{"compound": "MoAl3", "space_group": "#71", "method": "r²SCAN", "net moment [μB/atom]": 0.00}
{"compound": "K2Au", "space_group": "#140", "method": "r²SCAN", "volume [Å³/atom]": 40.5}
{"compound": "Cs9Mo6Re5O40", "space_group": "P1", "method": "r²SCAN", "energy of formation [eV/atom]": -2.10}
{"compound": "scheelite-type CaZnF4", "method": "r²SCAN", "shear modulus [GPa]": 18, "Young's modulus [GPa]": 49}